First-principles data

- Ba<sub>2</sub>TiSnO<sub>6</sub> (Fm-3m, #225): GGA-PBE (remark: doubtful: it includes the strain energy of another functional's geometry) formation enthalpy -2.63 eV per atom
- GeInGa<sub>3</sub>Te<sub>7</sub> (P3m1, #156): LAK (remark: doubtful: it includes the strain energy of another functional's geometry) formation enthalpy -0.11 eV per atom
- ordered Hf<sub>0.5</sub>Ti<sub>0.5</sub>S<sub>1.75</sub>Se<sub>0.25</sub> (Cm, #8): PBE+rVV10L (remark: doubtful: it includes the strain energy of another functional's geometry) formation enthalpy -1.44 eV per atom
- CdSnO3 (C2/m): GGA-PBE formation enthalpy -1.36 eV per atom
- ordered Co<sub>2</sub>Si<sub>0.5</sub>Ge<sub>0.5</sub> (P-6m2, #187): GGA-PBE formation enthalpy -0.22 eV per atom
- AsSbSe<sub>2</sub>Te (R3m, #160): SevenNet-0+D3(BJ) (machine-learned potential) formation enthalpy -0.14 eV per atom
- BiInSe<sub>2</sub>Te (R3m, #160): PET-OMAD-S+D3(BJ) (machine-learned potential) formation enthalpy -0.34 eV per atom
- ScPSe2Te2 (P-6m2): PBE+D3(BJ) formation enthalpy -0.45 eV per atom
- AlW<sub>7</sub> (P2/m, #10): PET-MAD-S 1.6 (machine-learned potential) formation enthalpy 0.01 eV per atom
- WPtS4 (P2/m): r2SCAN meta-GGA (remark: doubtful: it includes the strain energy of another functional's geometry) formation enthalpy -0.39 eV per atom
- ordered In<sub>0.5</sub>Ga<sub>0.5</sub>As (R-3m, #166): r2SCAN meta-GGA (remark: doubtful: it includes the strain energy of another functional's geometry) formation enthalpy -0.08 eV per atom
- La<sub>2</sub>ScAlO<sub>6</sub> (I4/m, #87): GGA-PBEsol formation enthalpy -3.52 eV per atom